{"compound": "rhombohedral C1 Cl6 Ga4 O1", "space_group": "R3m, No. 160", "system": "at 1 GPa", "method": "PET-OMAD-S+D3(BJ) (machine-learned potential)", "average volume per atom [Å^3/atom]": 23}
{"compound": "tetragonal Al1 Au2 B1 Se4", "space_group": "I-4, No. 82", "system": "on the lattice of Ag2AlBSe4", "method": "r²SCAN-L", "electron band mass [m0]": 0.09}
{"compound": "MgNi2Ga", "space_group": "Fm-3m", "method": "PBEsol", "electronic DOS in a window of about ±0.2 eV centered on the Fermi energy [states/eV per atom]": 0.591, "mean magnitude of the group velocity on the Fermi surface [10⁵ m/s]": 5.421, "Voigt–Reuss–Hill shear modulus [GPa]": 43.51, "modulus of elasticity (Hill average) [GPa]": 118.1, "elastic tensor component C11 [GPa]": 153.8, "elastic tensor component C12 [GPa]": 129.6}
{"compound": "sellaite (magnesium fluoride)", "system": "-1% biaxial strain in the (001) plane", "method": "r²SCAN", "E_strain [meV per atom]": 1.799, "average in-plane stress (tensile positive) [GPa]": -2.137}
{"compound": "orthorhombic gold copper oxide (AuCuO)", "space_group": "Cmcm, No. 63", "method": "r²SCAN", "average volume per atom [Å^3/atom]": 15}
{"compound": "hexagonal strontium gold arsenide (SrAuAs)", "space_group": "P-6m2, No. 187", "method": "r²SCAN", "average volume per atom [Å^3/atom]": 25}
{"compound": "cubic barium scandium bismuth oxide (Ba2ScBiO6)", "space_group": "Fm-3m, No. 225", "method": "AK13", "computed lowest direct bandgap [eV]": 2.409}
{"compound": "orthorhombic intermetallic HfNi2Ru4Zn", "space_group": "Amm2, No. 38", "system": "-1.5% biaxial strain in the (001) plane", "method": "r²SCAN+rVV10", "average volume per atom [Å^3/atom]": 13}
{"compound": "Tl2MnSiSe4", "space_group": "I-42m", "method": "r²SCAN", "hole conductivity effective mass (directional harmonic mean) [m0]": 1.692, "maximum local spin moment [μB]": 4.450}
{"compound": "tetragonal magnesium manganese selenide (MgMnSe2)", "space_group": "P-4m2, No. 115", "system": "+2% biaxial strain in the (001) plane", "method": "PBEsol", "total magnetic moment per atom [μB/atom]": 1.2}
{"compound": "C6Cl2N2S4", "space_group": "P21/c", "system": "+2.4% biaxial strain in the (001) plane, other dimensions held", "method": "r²SCAN+D4", "electron band mass [m0]": 1.67}
{"compound": "InSbSe4", "space_group": "P1", "method": "HISS", "remark": "doubtful: it includes the strain energy of another functional's geometry", "energy relative to the P2/m ordering [meV per atom]": -63.26}
{"compound": "Ti2CoVSi2", "space_group": "R3m", "method": "PBEsol", "total magnetic moment per atom [μB/atom]": 0.2}
{"compound": "rhombohedral titanium iron oxide (TiFeO3)", "space_group": "R3c, No. 161", "method": "LDA", "E_f [eV atom⁻¹]": -2.5, "expt.": "TiFeO3 (ilmenite, R-3): formation enthalpy -1233.3 kJ/mol (298 K)"}
{"compound": "orthorhombic ordered Mg0.25Hg0.5Zn0.25Te", "space_group": "Pmm2, No. 25", "system": "-3% uniaxial strain along [001]", "method": "optB88-vdW", "E_strain [meV per atom]": 1.851, "uniaxial stress (tension positive) [GPa]": -0.524}
{"compound": "trigonal C4 Si2 Ti1 W1", "space_group": "P3m1, No. 156", "system": "P3m1 order with 30% unlike pairs", "method": "MS-B86bl", "remark": "doubtful: it includes the strain energy of another functional's geometry", "E − E(P3m1 order, 20% unlike pairs) [meV per atom]": 38.33}
{"compound": "Ti6Co5Fe", "space_group": "Immm", "method": "r²SCAN", "density ρ [g/cm3]": 6.627, "mean nearest-neighbour distance [Å]": 2.578, "cell length a [Å]": 4.223, "lattice parameter b [Å]": 5.975, "length of lattice vector c [Å]": 12.67, "mean distance between the iron site and the 8 closest atoms [Å]": 2.575}
{"compound": "hexagonal intermetallic MgBi", "space_group": "P6_3/mmc, No. 194", "system": "on the lattice of LiBi", "method": "PBEsol", "remark": "doubtful", "electronic DOS in a window of about ±0.2 eV centered on the Fermi energy [states/eV per atom]": 0.410}
{"compound": "tetragonal intermetallic NbAu", "space_group": "P4/mmm, No. 123", "method": "r²SCAN", "average volume per atom [Å^3/atom]": 17}
{"compound": "W2MnPd9", "space_group": "P4/mmm", "method": "r²SCAN+rVV10", "electronic DOS in a window of about ±0.4 eV centered on the Fermi energy [states/eV per atom]": 0.649, "spin polarisation near the Fermi level [%]": 47.43, "maximum local spin moment [μB]": 4.379}
{"compound": "BaTi2O5", "space_group": "Pnma", "system": "+1.6% uniaxial strain along [010]", "method": "PBEsol", "E_strain [meV per atom]": 1.752, "uniaxial stress (tension positive) [GPa]": 2.635}
{"compound": "tetragonal intermetallic La2YAg", "space_group": "I4/mmm, No. 139", "method": "r²SCAN", "average volume per atom [Å^3/atom]": 31}
{"compound": "orthorhombic intermetallic NiRuCu3", "space_group": "Imm2, No. 44", "method": "optB88-vdW", "electronic DOS in a window of about ±0.2 eV centered on the Fermi energy [states/eV per atom]": 0.895}
{"compound": "tetragonal intermetallic NbW4", "space_group": "I4/m, No. 87", "method": "r²SCAN", "bulk modulus B [GPa]": 287}